Simulation summary

When Sn6NO (space group R-3, #148) is calculated with GGA-PBEsol, the volume is 21.1 Å³ per atom.
We ran r²SCAN on CoAg3Al3 (space group R3m, #160) and found that its volume is 15.6 Å³ per atom.
We ran rev-vdW-DF2 on ScSb3Se6 (space group R-3m, #166) ((0001)-plane biaxial strain: +0.5%) and found that its volume is 26.7 Å³ per atom.
When CoZn2Ge (space group P63/mmc) is calculated with r²SCAN, the volume is 13.7 Å³ per atom.
When Ag2BiAlSe4 (space group C2/m) is calculated with GGA-PBEsol, the volume is 21.5 Å³ per atom.
We ran GGA-PBEsol on La2Pd2O7 (space group Fd-3m, #227) and found that its volume is 12.9 Å³ per atom.
When WRh2Co (space group Ama2, #40) is calculated with GGA-PBEsol, the volume is 13.1 Å³ per atom.
We ran r2SCAN+SOC on Pb2ZrO2Se2 (space group I4/mmm, #139) (under uniaxial strain of +1% in the [110] direction) and found that its volume is 20.6 Å³ per atom.